Computed values

(0001) face of bare rhenium, ordered monolayer of the phosphonic acid C10H6F17O3P (R-PO(OH)2 → RPO3H* + ½ H2, R = 1H,1H,2H,2H-perfluorodecyl), surface density 2.54 molecules per nm², 1 in each cell; rev-vdW-DF2 (remark: this kind of calculation missed its lab check; such tilts were far too large); chain tilt angle from the surface normal 55 degrees
uncovered β-Ga2O3 (010) surface, ordered monolayer of the amine C18H39N (R-NH2 → RNH2*, R = octadecyl), surface density 1.46 molecules per nm², 1 in each cell; rev-vdW-DF2 (remark: this kind of calculation missed its lab check; such tilts were far too large); chain tilt angle from the surface normal 75 degrees
adsorbate-free MgO(100), ordered monolayer of the amine C18H39N (R-NH2 → RNH2*, R = octadecyl), surface density 3.79 molecules per nm², 1 in each cell; rev-vdW-DF2 (remark: this kind of calculation missed its lab check; such tilts were far too large); chain tilt angle from the surface normal 50 degrees
(111) face of bare platinum, ordered monolayer of the phosphonic acid C18H39O3P (R-PO(OH)2 → RPO3H* + ½ H2, R = octadecyl), surface density 5 molecules per nm², 1 in each cell; rev-vdW-DF2 (remark: this kind of calculation missed its lab check; such tilts were far too large; includes a rearrangement of the surface); chain tilt angle from the surface normal 33 degrees
(111) face of bare aluminum, ordered monolayer of the thiol C10H5F17S (R-SH → RS* + ½ H2, R = 1H,1H,2H,2H-perfluorodecyl), surface density 3.63 molecules per nm², 1 in each cell; rev-vdW-DF2 (remark: this kind of calculation missed its lab check; such tilts were far too large); chain tilt angle from the surface normal 30 degrees
bare ZnO(10-10) in the wurtzite structure, ordered monolayer of the carboxylic acid C7H5F9O2 (R-COOH → RCOO* + H*, R = 1H,1H,2H,2H-perfluorohexyl, H* on a surface anion), surface density 2.98 molecules per nm², 1 in each cell; rev-vdW-DF2 (remark: this kind of calculation missed its lab check; such tilts were far too large); chain tilt angle from the surface normal 49 degrees